[r2SCAN] a-InGaZnO4 (cooling rate 270 K/ps), 18 non-hydroxyl O atoms (those within 4 Å of the defect) at an O vacancy holding two H (charge +2; as one H on metal and a hydroxyl; the missing O was bonded to 2 In and 1 Ga; nearest metals Ga at 1.8 Å, In at 2.4 Å, Zn at 2.9 Å, In at 3.0 Å and In at 3.7 Å) (remark: not checked against measurements; a learned potential made the glass; without the cell's charged background, about 0.2 eV higher per unit of positive charge): mean initial-state O 1s core-level shift (CLS) in binding energy vs. the same atoms without the defect = 0.11 eV
[ωB97M-V//ωB97X-D3(BJ)] removal of one neutral bromine atom from gaseous CFClBr⁻ to leave CFCl⁻ (remark: not checked against measurements): ΔE_diss(0 K) = 2.96 eV
[RPBE on r²SCAN+rVV10 geometries] tetragonal-phase (P4mm) BaTiO3(001) with NiO2-terminated LaNiO3(001) top and bottom contacts shorted together, film: 17 cation layers, termination: BaO, electrodes: LaNiO3 (cubic perovskite) strained to the film, model: abrupt single-domain (remark: not checked against measurements; sensitive to spin; a band edge is near the Fermi level in r2SCAN+rVV10, so carriers may spill into the film): E⊥ in the film (normal to the film plane, negative if opposing P) = -1.8 MV/cm
[HSE06-D3(BJ)//r²SCAN+rVV10] OH-terminated α-cristobalite SiO2(101) with 4.9 OH nm⁻² as single silanols, reaction O-InMe2* + H → O-InMe(CH2)* + H2 (hydrogen abstraction by a radical; following O-H* + InMe3 → O-InMe2* + CH4; the grafted In is bonded to one O and one OH of the surface), in-plane supercell area of 1.63 nm²: E_LUMO − E_vac of the slab after reaction, with any gaseous byproduct removed = -2.54 eV
[RPBE//rev-vdW-DF2] SiF(CH3)3 adsorbed on Ru(0001) (remark: the same calculation in rev-vdW-DF2 missed its lab check): adsorption energy ΔE_ads (exothermic negative) = 0.29 eV, ΔE_form (ref. CH4(g), SiH4(g), HF(g), H2(g)) = 0.03 eV
[ωB97M-V//ωB97X-D3(BJ)] gas-phase dissociative ionization e⁻ + Mo(O)Et → MoEt⁺ (rearranged) + O + 2 e⁻ (remark: not checked against measurements): thermochemical threshold Eth(0 K) = 12.54 eV
[PBEsol on r²SCAN+rVV10 geometries] unsupported 6-cation-layer HfO2 (110) slab cleaved from the tetragonal P42/nmc phase, indexed with a = 3.6 Å, b = 3.6 Å, c = 5.2 Å, coverage of 1 HF per 26 Å² on each surface (remark: not checked against measurements): parent bulk phase energy with the monoclinic (P21/c) bulk set to zero = 134.8 meV per cation
[RPBE//rev-vdW-DF2] AlH2I(ads) → AlHI(ads) + H(ads) on Al-terminated γ-TiAl(110): energy of the activated complex relative to the reactant in the gas phase = -1.52 eV
[ωB97M-V//ωB97X-D3(BJ)] the gas-phase dissociative ionization e⁻ + VO(NH2)3 → V(NH2)3⁺ + O + 2 e⁻ (remark: not checked against measurements; unsure, as CCSD(T) disagrees): thermochemical threshold Eth(0 K) = 12.94 eV
[PBE0-D3(BJ)//ωB97X-D3(BJ)] product complex of the gas-phase ligand exchange Pt(acac)2 + SiH2Cl2 → Pt(acac)Cl + SiH2ClOC(CH3)(CHC(CH3)(O)), singlet; acac: acetylacetonate (remark: not checked against measurements): H(298 K) − ΣH(free reactants, 298 K) = -28.0 kJ/mol
[ωB97X-D3(BJ)] gaseous SOCl2⁺, doublet, cation of: thionyl chloride: S–O separation = 1.427 Å, centre-to-ligand S–Cl distance = 1.948 Å, angle Cl-S-Cl = 107 °, angle between the S–Cl and S–O bonds = 115 °
[B2GP-PLYP-D3(BJ)//ωB97X-D3(BJ)] gas-phase dissociative electron attachment e⁻ + BMe2(OH) → BMe(OH) + CH3⁻ (remark: not checked against measurements): thermochemical threshold Eth(0 K) = 4.36 eV